Computed values

Within r2SCAN+U, TaCr2LaBa2O8 [P4/mmm, no. 123] is found to have an occupation n_3d per Cr atom of 4.4, a chromium 3d band centre (filled states only, valence band top at zero) of -1.87 eV, an occupation n_5d per Ta atom of 2.3, a tantalum 5d band centre (filled states only, valence band top at zero) of -5.77 eV, an occupation n_2p per O atom of 5.0 and an oxygen 2p band centre (filled states only, valence band top at zero) of -4.01 eV. BaPdZnSn2 [P4/nmm] was studied in r2SCAN, where its occupation n_5p per Ba atom equals 6.0, its mean energy of the filled barium 5p states measured from the Fermi level equals -13.52 eV, its occupation n_4d per Pd atom equals 9.4, its mean energy of the filled palladium 4d states measured from the Fermi level equals -3.22 eV, its occupation n_3d per Zn atom equals 10 and its mean energy of the filled zinc 3d states measured from the Fermi level equals -7.38 eV. IrCrLaO6 [P-31c, no. 163] was studied in r2SCAN+U, where its occupation n_5d per La atom equals 1.0, its lanthanum 5d band centre (filled states only, valence band top at zero) equals -3.95 eV, its occupation n_4f per La atom equals 0.2, its lanthanum 4f band centre (filled states only, valence band top at zero) equals -2.67 eV, its occupation n_3d per Cr atom equals 4.0 and its chromium 3d band centre (filled states only, valence band top at zero) equals -2.48 eV. Bi2SrB4O10 [P-1, no. 2] was studied in r2SCAN, where its occupation n_6s per Bi atom equals 1.8, its bismuth 6s band centre (filled states only, valence band top at zero) equals -7.87 eV, its occupation n_6p per Bi atom equals 1.3, its bismuth 6p band centre (filled states only, valence band top at zero) equals -3.39 eV, its occupation n_2p per B atom equals 1.1 and its boron 2p band centre (filled states only, valence band top at zero) equals -5.20 eV. RuZr6Se2 [P-62m, no. 189] was studied in r2SCAN, where its occupation n_4d per Zr atom equals 3.1, its mean energy of the filled zirconium 4d states measured from the Fermi level equals -1.95 eV, its occupation n_4d per Ru atom equals 7.3, its mean energy of the filled ruthenium 4d states measured from the Fermi level equals -2.76 eV, its occupation n_4p per Se atom equals 4.4 and its mean energy of the filled selenium 4p states measured from the Fermi level equals -5.59 eV. Within r2SCAN+U, SrNi2P2O8 [R-3, no. 148] is found to have an occupation n_3d per Ni atom of 8.2, a nickel 3d band centre (filled states only, valence band top at zero) of -2.42 eV, an occupation n_3p per P atom of 1.1, a phosphorus 3p band centre (filled states only, valence band top at zero) of -5.17 eV, an occupation n_2p per O atom of 5.1 and an oxygen 2p band centre (filled states only, valence band top at zero) of -2.97 eV. PuTh3Sr3N8 [R-3m, no. 166] was studied in r2SCAN, where its occupation n_6d per Th atom equals 1.7, its thorium 6d band centre (filled states only, valence band top at zero) equals -2.67 eV, its occupation n_5f per Th atom equals 0.7, its thorium 5f band centre (filled states only, valence band top at zero) equals -1.84 eV, its occupation n_6d per Pu atom equals 1.8 and its plutonium 6d band centre (filled states only, valence band top at zero) equals -3.00 eV. BiF5 [C2/c, no. 15] was studied in r2SCAN+rVV10, where its occupation n_6s per Bi atom equals 0.9, its bismuth 6s band centre (filled states only, valence band top at zero) equals -7.78 eV, its occupation n_6p per Bi atom equals 0.8, its bismuth 6p band centre (filled states only, valence band top at zero) equals -3.21 eV, its occupation n_2p per F atom equals 5.5 and its fluorine 2p band centre (filled states only, valence band top at zero) equals -1.33 eV. Within r2SCAN, NaLuPdO3 [C2/m] is found to have an occupation n_5d per Lu atom of 1.2, a lutetium 5d band centre (filled states only, valence band top at zero) of -3.84 eV, an occupation n_4f per Lu atom of 14, a lutetium 4f band centre (filled states only, valence band top at zero) of -3.29 eV, an occupation n_4d per Pd atom of 8.5 and a palladium 4d band centre (filled states only, valence band top at zero) of -2.63 eV. Ru2HfSc [P4/mmm, no. 123] was studied in r2SCAN, where its occupation n_3d per Sc atom equals 1.8, its mean energy of the filled scandium 3d states measured from the Fermi level equals -1.81 eV, its occupation n_5d per Hf atom equals 2.9, its mean energy of the filled hafnium 5d states measured from the Fermi level equals -2.43 eV, its occupation n_4d per Ru atom equals 7.5 and its mean energy of the filled ruthenium 4d states measured from the Fermi level equals -1.96 eV. Cs2BiWO8P [Ibca, no. 73] was studied in r2SCAN, where its occupation n_5p per Cs atom equals 5.9, its cesium 5p band centre (filled states only, valence band top at zero) equals -6.25 eV, its occupation n_6s per Bi atom equals 1.9, its bismuth 6s band centre (filled states only, valence band top at zero) equals -7.58 eV, its occupation n_6p per Bi atom equals 1.2 and its bismuth 6p band centre (filled states only, valence band top at zero) equals -3.99 eV. Sc4Sb2AsTe [P2/m, no. 10] was studied in r2SCAN, where its occupation n_5p per Te atom equals 4.6 and its mean energy of the filled tellurium 5p states measured from the Fermi level equals -4.36 eV. Y12Ge5S28 [P1] was studied in r2SCAN, where its occupation n_4d per Y atom equals 1.7, its occupation n_4s per Ge atom equals 1.2, its germanium 4s band centre (filled states only, valence band top at zero) equals -9.93 eV, its occupation n_4p per Ge atom equals 2.2, its occupation n_3p per S atom equals 4.7 and its sulfur 3p band centre (filled states only, valence band top at zero) equals -2.24 eV. Cu3NiTi2 [Fddd, no. 70] was studied in r2SCAN, where its occupation n_3d per Ti atom equals 3.0, its mean energy of the filled titanium 3d states measured from the Fermi level equals -2.05 eV, its occupation n_3d per Ni atom equals 8.8, its mean energy of the filled nickel 3d states measured from the Fermi level equals -2.23 eV, its occupation n_3d per Cu atom equals 9.7 and its mean energy of the filled copper 3d states measured from the Fermi level equals -3.58 eV. Within r2SCAN, GdRuCu [Imma] is found to have an occupation n_5d per Gd atom of 2.3, a mean energy of the filled gadolinium 5d states measured from the Fermi level of -2.57 eV, an occupation n_4f per Gd atom of 7.1, a mean energy of the filled gadolinium 4f states measured from the Fermi level of -5.11 eV, an occupation n_4d per Ru atom of 7.4 and a mean energy of the filled ruthenium 4d states measured from the Fermi level of -2.38 eV. Within r2SCAN, Ga2Zn6Mn [C2/m, no. 12] is found to have an occupation n_4p per Ga atom of 3.2 and a mean energy of the filled gallium 4p states measured from the Fermi level of -4.21 eV.